DFT results

Task: estimate the DFT-PBE result for a (110) slab of monoclinic Fe4Ni3 (space group C2/m) (11.8 Å thin film).
Answer: density of states within about 0.2 eV of the Fermi level 1.009 states/eV per atom, spin polarisation near the Fermi level -59.95 % and largest spin moment on one atom 2.738 μB

Q: What does DFT-PBE give for a (001) slab of Pt2Mo-type VNi2 (space group Immm) (15.0 Å thin film)?
A: The density of states within about 0.2 eV of the Fermi level is 1.090 states/eV per atom.

Task: estimate the WC result for a (111) slab of L12 Ni3Fe (4.1 Å thin film).
Answer: density of states within about 0.2 eV of the Fermi level 1.232 states/eV per atom, spin polarisation near the Fermi level -66.70 % and largest spin moment on one atom 2.918 μB

Task: estimate the DFT-PBEsol result for the (010) surface of Hf2ZrC3 (space group Immm) (9.3 Å film).
Answer: density of states within about 0.2 eV of the Fermi level 0.157 states/eV per atom

Task: estimate the DFT (r2SCAN) result for the (001) surface of FeB-type TiSi (space group Pnma) (19.9 Å film).
Answer: density of states within about 0.2 eV of the Fermi level 0.546 states/eV per atom

Q: What does PW91 give for a (110) slab of CsCl-type HfOs (11.4 Å thin film)?
A: The density of states within about 0.2 eV of the Fermi level is 0.615 states/eV per atom.

Q: What does DFT-PBE give for trigonal PtSeTe (space group P3m1)?
A: The density of states within about 0.2 eV of the Fermi level is 0.323 states/eV per atom and the mean Fermi velocity is 5.157 10⁵ m/s.

Task: estimate the PW91 result for a (111) slab of CaF2-type CoSi2 (9.2 Å thin film).
Answer: density of states within about 0.2 eV of the Fermi level 0.652 states/eV per atom

Q: What does PBE+D3(BJ) give for Au?
A: The density of states within about 0.2 eV of the Fermi level is 0.280 states/eV per atom and the mean Fermi velocity is 13.57 10⁵ m/s.

Q: What does DFT-PBEsol give for a (101) slab of L10 FePt (space group P4/mmm) (4.4 Å thin film)?
A: The density of states within about 0.2 eV of the Fermi level is 0.983 states/eV per atom, the spin polarisation near the Fermi level is -60.71 % and the largest spin moment on one atom is 3.113 μB.

Task: estimate the DFT-PBE result for a (110) slab of AgCuAl2 (~8 Å thick).
Answer: density of states within about 0.2 eV of the Fermi level 0.356 states/eV per atom

Q: What does DFT-PBE give for a (10-10) slab of rhombohedral TaCu (space group R-3m) (4.0 Å thin film)?
A: The density of states within about 0.2 eV of the Fermi level is 0.926 states/eV per atom.

Q: What does DFT (r2SCAN) give for Ru?
A: The density of states within about 0.2 eV of the Fermi level is 0.753 states/eV per atom and the mean Fermi velocity is 7.172 10⁵ m/s.

Q: What does DFT-PBEsol give for a (110) slab of tetragonal Ti2PtAu (space group P4/mmm) (4.0 Å thin film)?
A: The density of states within about 0.2 eV of the Fermi level is 1.715 states/eV per atom.

Task: estimate the rSCAN result for a (001) slab of Al (about 10 Å thick, with nickel in place of the outermost aluminum) (remark: doubtful).
Answer: density of states within about 0.2 eV of the Fermi level 0.466 states/eV per atom

Q: What does DFT (LDA) give for the (110) surface of Fe2CoNi (space group P4/mmm) (8.1 Å film) (remark: doubtful: the cells may differ in a second way, such as a distortion that only some of them made, so their differences needn't come from the stated change)?
A: The density of states within about 0.2 eV of the Fermi level is 0.946 states/eV per atom and the spin polarisation near the Fermi level is -63.17 %.

Q: What does DFT (r2SCAN) give for a (110) slab of tetragonal CoNiAl2 (space group P4/mmm) (9.9 Å thin film)?
A: The density of states within about 0.2 eV of the Fermi level is 0.547 states/eV per atom.

Task: estimate the DFT (r2SCAN) result for a (0001) slab of 4H hexagonal Ag (7.3 Å thin film).
Answer: density of states within about 0.2 eV of the Fermi level 0.287 states/eV per atom

Task: estimate the DFT (LDA) result for a (110) slab of beta-LiAg (space group Pm-3m) (8.9 Å thin film).
Answer: density of states within about 0.2 eV of the Fermi level 0.314 states/eV per atom

Q: What does DFT-PBEsol give for a sheet of TaWSe4 (space group Pmmn) (2 layers)?
A: The density of states within about 0.2 eV of the Fermi level is 0.544 states/eV per atom.

Q: What does AM05 give for tetragonal CrNbO4 (space group I-4m2)?
A: The density of states within about 0.2 eV of the Fermi level is 0.136 states/eV per atom, the spin polarisation near the Fermi level is 69.63 % and the largest spin moment on one atom is 2.677 μB.

Q: What does DFT (r2SCAN) give for monoclinic Ag2CuAl (space group Cm)?
A: The density of states within about 0.2 eV of the Fermi level is 0.258 states/eV per atom and the mean Fermi velocity is 10.69 10⁵ m/s.

Q: What does DFT-PBEsol give for the (101) surface of L10 PdPt (space group P4/mmm) (13.5 Å film)?
A: The density of states within about 0.2 eV of the Fermi level is 1.934 states/eV per atom.

Q: What does DFT (LDA) give for a 2D slab of trigonal TiS2 (space group P-3m1) (4-layer-thick film)?
A: The density of states within about 0.2 eV of the Fermi level is 0.193 states/eV per atom.

Q: What does DFT-PBEsol give for a (100) slab of tetragonal NbRuAl2 (space group I-4m2) (7.9 Å thin film)?
A: The density of states within about 0.2 eV of the Fermi level is 0.421 states/eV per atom.

Q: What does DFT-PBEsol give for a (001) slab of monoclinic CoPd (space group C2/m) (13.1 Å thin film)?
A: The density of states within about 0.2 eV of the Fermi level is 1.208 states/eV per atom, the spin polarisation near the Fermi level is -78.82 % and the largest spin moment on one atom is 2.040 μB.

Q: What does DFT (r2SCAN) give for a (010) slab of monoclinic WGeSi (space group Cm) (9.2 Å thin film)?
A: The density of states within about 0.2 eV of the Fermi level is 0.533 states/eV per atom.

Q: What does DFT (r2SCAN) give for a (001) slab of monoclinic CoNiSi4 (space group C2/m) (6.4 Å thin film)?
A: The density of states within about 0.2 eV of the Fermi level is 0.380 states/eV per atom.

Task: estimate the DFT (LDA) result for the (001) surface of orthorhombic MnP (space group Pnma) (11.7 Å film).
Answer: density of states within about 0.2 eV of the Fermi level 0.722 states/eV per atom, spin polarisation near the Fermi level -20.59 % and largest spin moment on one atom 2.106 μB

Task: estimate the DFT (LDA) result for a 2D slab of tetragonal CuSnS2 (space group P4mm) (3-layer-thick film).
Answer: density of states within about 0.2 eV of the Fermi level 0.420 states/eV per atom

Task: estimate the DFT-PBEsol result for a (100) slab of orthorhombic PdNiGe2 (space group Pmn21) (5.3 Å thin film).
Answer: density of states within about 0.2 eV of the Fermi level 0.456 states/eV per atom

Task: estimate the DFT-PBEsol result for PbCdTe2 (space group R-3m).
Answer: density of states within about 0.2 eV of the Fermi level 0.139 states/eV per atom